DFT results

According to DFT-r2SCAN, monoclinic PdNi₃Ge₄ (space group Pm, monoclinic) has a principal EFG component Vzz at the Pd site of 3.26 ×10²¹ V/m², a (Vxx − Vyy)/Vzz at the Pd site of 0.54, an absolute value of the nuclear quadrupole coupling constant of palladium of 52.0 MHz and a highest NQR transition frequency for Pd of 14.8 MHz. According to DFT-r2SCAN, cubic GaCo₃N (space group Pm3̄m, cubic) has a spectral reflectance R(λ) at 450 nm of 40 %, a spectral reflectance R(λ) at 550 nm of 45 %, a spectral reflectance R(λ) at 633 nm of 51 % and a spectral reflectance R(λ) at 650 nm of 51 %. At the DFT-r2SCAN level, cubic PtPdTiMg (space group F4̄3m, cubic) shows a bulk elastic modulus of 157 GPa. At the DFT-r2SCAN level, Zr2Pd2Cu (space group P4/mbm) shows an optical dielectric constant (real part, 633 nm) of 0.77 and an imaginary part of the dielectric function at 633 nm of 17. According to DFT-r2SCAN, orthorhombic Sn₂RhMg₄ (space group Cmmm, orthorhombic) has a ρλ figure of merit along the worst transport axis of 28.5 ×10⁻¹⁶ Ω m². At the DFT-HSE06 level, Na2GdYO4 (space group I-4m2) shows a calculated bandgap energy of 5.67 eV. According to DFT-r2SCAN, rhombohedral CoLa₂Sr (space group R3m, rhombohedral) has an atomic volume of 36.8 Å3/atom. According to DFT-r2SCAN, AgIn3Sn (space group Fmmm) has an optical dielectric constant (real part, 633 nm) of -35 and an imaginary part of the dielectric function at 633 nm of 18. According to DFT-r2SCAN, monoclinic Cu₃Pt₂Fe₂ (space group C2/m, monoclinic) has a shortest Fe–Pt bond length of 2.58 Å and a distance between nearest copper atoms of 2.59 Å. According to DFT-r2SCAN, orthorhombic Pt₆Sr₂GeP (space group Pmmn, orthorhombic) has an absorption cross section per unit volume of a small sphere in water from 400 to 700 nm of 20 μm²/μm³ and an absorption cross section per unit volume of a small sphere in water from 700 to 1350 nm of 7.1 μm²/μm³. At the DFT-r2SCAN level, Sc2MnZn6 (space group P-3m1) shows a Drude plasma frequency of 3.97 eV, a vF,rms of 3.98 ×10⁵ m/s, a ρλ of 13.5 ×10⁻¹⁶ Ω m², a min. plasma freq. of 2.64 eV, an ωp,max of 4.48 eV and a ρλ product along the best axis of 10.8 ×10⁻¹⁶ Ω m². At the DFT-r2SCAN level, triclinic C₁₃H₁₁ClN₂OPt (space group P1̄, triclinic) shows an Eg (r2SCAN, no SOC) of 1.07 eV. At the r2SCAN+rVV10 level, C9H11N3O2S (space group P-1) shows a shortest H–O bond length of 0.97 Å, a shortest H–N bond length of 1.01 Å, a shortest C–H bond length of 1.08 Å, a shortest C–N bond length of 1.29 Å, a shortest C–O bond length of 1.35 Å and a distance between nearest carbon atoms of 1.38 Å. According to DFT-r2SCAN, Heusler Pd2TiSn (space group Fm-3m) has an optical dielectric constant (real part, 633 nm) of 12 and an imaginary part of the dielectric function at 633 nm of 15. According to DFT-r2SCAN, hexagonal Am₃GaNiS₇ (space group P6₃, hexagonal) has an average net Bader charge per Ni atom of 0.80 e, an average net Bader charge per Ga atom of 1.31 e, an average net Bader charge per Am atom of 1.78 e and an average net Bader charge per S atom of -1.07 e. At the DFT-r2SCAN level, rhombohedral Cu₂Pt₇Y₃ (space group R3̄m, rhombohedral) shows a N(EF) including spin-orbit coupling of 0.63 per eV per atom and a SOC-corrected cohesive energy of 5.59 eV per atom. At the DFT-r2SCAN level, monoclinic ordered ScSb₀.₅As₀.₂₅P₀.₂₅ (space group P2/m, monoclinic) shows an elastic constant C44 of 65.1 GPa, an elastic constant C55 of 64.5 GPa, an elastic constant C66 of 48.0 GPa, an elastic constant C15 of -16.5 GPa, an elastic constant C25 of 16.6 GPa and an elastic constant C35 of 0.2 GPa. At the DFT-r2SCAN level, Cr4MnAl (space group P4/mmm) shows a density of states at the Fermi energy of 0.43 per eV per atom. At the DFT-r2SCAN level, TiTaMo2 (space group Fm-3m) shows a bulk elastic modulus of 209 GPa. At the DFT-r2SCAN level, tetragonal ZnAg₃La (space group I4mm, tetragonal) shows an unscreened free-electron (Drude) plasma energy of 4.50 eV, a minimum unscreened ħω_p over polarizations of 4.34 eV, a lowest plasmon energy of 8.95 eV, a Q_LSP (−ε′/ε″) at 633 nm of 1.2, a fraction of incident sunlight absorbed by an opaque specimen of 29 % and a T_lum (film thickness 10 nm) of 40 %. At the DFT-r2SCAN level, monoclinic Cr₅SrS₈ (space group Cm, monoclinic) shows a Drude plasma frequency of 0.49 eV, a vF,rms of 0.88 ×10⁵ m/s, a ρλ of 202 ×10⁻¹⁶ Ω m², a min. plasma freq. of 0.34 eV, an ωp,max of 0.62 eV and a ρλ product along the best axis of 130 ×10⁻¹⁶ Ω m². According to DFT-r2SCAN, monoclinic Au₈Mn₂Mg (space group C2/m, monoclinic) has a net magnetic moment μ of 0.00 Bohr magnetons per atom. According to DFT-r2SCAN, monoclinic SnCs₂H₄F₁₀ (space group P2₁/c, monoclinic) has an energy above the convex hull of 0.0 meV per atom, a cohesive energy per atom of 3.73 eV per atom, a density of 3.69 g/cm^3 and an E_form (SOC) of -2.392 eV per atom. At the DFT-r2SCAN level, tetragonal RuPaPH (space group P4/nmm, tetragonal) shows a mean imaginary part of the interband dielectric function from 800 to 2500 nm of 23. According to r2SCAN+rVV10, trigonal PbCsSbBr₆ (space group P312, trigonal) has an atomic volume of 41.5 Å3/atom. At the r2SCAN+SOC level, monoclinic Cs₆H₅Br (space group C2/m, monoclinic) shows a hole-band spin splitting of 0.00 meV, a linear spin-splitting coefficient for holes of 0.00 eV Å, a spin splitting of the conduction band of 0.00 meV and a conduction-band spin-splitting coefficient α of 0.00 eV Å. According to r2SCAN+U, Ce6IrBr10 (space group P-1) has a net magnetic moment μ of 0.00 Bohr magnetons per atom. At the r2SCAN+rVV10 level, triclinic C₆H₈GdNO₉S (space group P1̄, triclinic) shows an elastic constant C11 of 72.2 GPa, an elastic constant C12 of 15.0 GPa, an elastic constant C13 of 23.5 GPa, an elastic constant C22 of 58.7 GPa, an elastic constant C23 of 9.7 GPa and an elastic constant C33 of 34.0 GPa. At the DFT-r2SCAN level, monoclinic Au₅Ag₆Sb (space group C2/m, monoclinic) shows an average net Bader charge per Ag atom of 0.13 e, an average net Bader charge per Au atom of -0.25 e and an average net Bader charge per Sb atom of 0.42 e. According to DFT-r2SCAN, monoclinic AuNaS₄O₁₄ (space group P2₁/c, monoclinic) has an energy above the convex hull of 0.0 meV per atom, a cohesive energy per atom of 4.05 eV per atom, a density of 3.22 g/cm^3 and an E_form (SOC) of -1.249 eV per atom. According to r2SCAN+rVV10, tetragonal TiRb₂Br₅Cl (space group I4mm, tetragonal) has a heat of formation of -1.79 eV per atom. According to DFT-r2SCAN, rhombohedral InZn₂Ba (space group R3m, rhombohedral) has an unscreened free-electron (Drude) plasma energy of 4.47 eV, a minimum unscreened ħω_p over polarizations of 2.80 eV, a lowest plasmon energy of 9.56 eV, a Q_LSP (−ε′/ε″) at 633 nm of 0.65, a fraction of incident sunlight absorbed by an opaque specimen of 42 % and a T_lum (film thickness 10 nm) of 46 %.